According to ωB97M-V//ωB97X-D3(BJ), gaseous La(SH) (name: (sulfanyl)lanthanum) (remark: spin-contaminated; not a one-electron transition, so may not be a spectrum's first strong band) has a contribution of lanthanum 5d atomic orbitals to the molecular orbital that loses an electron on vertical ionization of 20 %.